{"formula": "BaCu2SnSe4 (copper barium tin selenide)", "sg": "No. 40", "xc": "r²SCAN+rVV10 shifted to the HSE06 gap", "static index of refraction (electronic only)": 2.79, "optical dielectric constant": 7.79, "refractive index at 589 nm": 3.41, "long-wavelength Δn": 0.178, "birefringence at a wavelength of 589 nm": 0.451, "threshold energy for direct absorption of 1 per micrometer [eV]": 1.64}
{"formula": "YB", "sg": "No. 123", "xc": "DFT-r2SCAN", "logarithmic derivative of the magnetic moment with respect to volume": 0.97, "B [GPa]": 70.6}
{"formula": "LaY2Pt9", "sg": "R-3m", "xc": "DFT-r2SCAN", "D(EF) with spin-orbit interaction [per eV per atom]": 0.74, "cohesive energy including spin-orbit coupling [eV/atom]": 5.87}
{"formula": "SrLaSe2F", "sg": "P4/nmm", "xc": "r²SCAN+rVV10", "E above hull [meV per atom]": 133, "atomization energy per atom [eV/atom]": 5.34, "mass density [g/cm^3]": 5.10}
{"formula": "La2Pd4Al3Si", "sg": "No. 115", "xc": "DFT-r2SCAN", "hyperbolic spectral bandwidth Δ(ħω) [eV]": 0.00, "mean imaginary part of the interband dielectric function from 800 to 2500 nm": 41}
{"formula": "NaGeVSe3", "sg": "No. 11", "xc": "r²SCAN+rVV10 shifted to the HSE06 gap", "n(589 nm) at 3° from c": 3.07, "589 nm index of refraction with vibration direction approximately normal to (100)": 3.13, "refractive index n along [010] at λ = 589 nm": 4.17}
{"formula": "Pd5Au2In", "sg": "No. 139", "xc": "DFT-r2SCAN", "V/N [Å³ per atom]": 16.0}
{"formula": "Ca8Mg2Cu", "sg": "No. 12", "xc": "DFT-r2SCAN", "interband part of Im ε(ω) at a photon energy of 3 eV": 3.4, "interband part of Im ε(ω) at a photon energy of 5 eV": 2.7}